| Crystal | Space group | Method | Mean first-shell distance at the Ca site [Å] |
|---|---|---|---|
| calcium scandium niobium selenide Ca4ScNbSe8 | C2/m, no. 12 | DFT (PBE) | 3.234 |
| calcium yttrium niobium oxide Ca2YNbO6 | Cc, no. 9 | r2SCAN meta-GGA | 2.320 |